Computed values

Li2HgSiTe4 (I-42m, tetragonal)
functional: PET-OMat-S (machine-learned potential)
bulk modulus: 25 GPa

IrAsTe (Pca21, orthorhombic)
functional: PET-MAD-S 1.6 (machine-learned potential)
shear modulus (Hill average): 80.52 GPa
Young's modulus (Hill average): 201.2 GPa
Poisson's ratio (Hill average): 0.249
longitudinal speed of sound in a polycrystal: 4.698 km/s
transverse speed of sound in a polycrystal: 2.715 km/s
elastic Debye temperature: 330.6 K